First-principles data

Ba2NpVO6 in C2/m; r2SCAN+U; ΔE_hull: 58 meV atom⁻¹; crystallographic density D_x: 7.51 g/cm^3
cubic TaFeRhGa in F-43m; DFT (r2SCAN); 11 component of the elastic stiffness tensor in Voigt notation: 275 GPa; 12 component of the elastic stiffness tensor in Voigt notation: 177 GPa; 44 component of the elastic stiffness tensor in Voigt notation: 112 GPa
TlCoHfS3 in P21/m; DFT (r2SCAN); calculated electronic band gap: 0.8 eV
orthorhombic Ca2PtZn in Amm2; DFT (r2SCAN); DOS at the Fermi level: 0.51 per eV per atom
tetragonal Ho5Ni2Sb in I4/mcm; DFT (r2SCAN); holmium 5d density of states at the Fermi energy per eV per holmium atom: 0.85; nickel 3d density of states at the Fermi energy per eV per nickel atom: 0.34; antimony 5s density of states at the Fermi energy per eV per antimony atom: 0.025; antimony 5p density of states at the Fermi energy per eV per antimony atom: 0.13
monoclinic IrPTe in P2_1/c; DFT (r2SCAN); E(VB) − E(VB−1): 0.50 eV
In7Sn5Bi in Cm; DFT (r2SCAN); 5p-projected electron count per Sn site in the occupied bands: 2.4; mean energy of the filled tin 5p states measured from the Fermi level: -2.93 eV; 6s-projected electron count per Bi site in the occupied bands: 1.8; mean energy of the filled bismuth 6s states measured from the Fermi level: -10.81 eV; 6p-projected electron count per Bi site in the occupied bands: 3.1; mean energy of the filled bismuth 6p states measured from the Fermi level: -2.61 eV
scheelite-type CaZnF4; DFT (r2SCAN); 16 component of the elastic stiffness tensor in Voigt notation: 14.6 GPa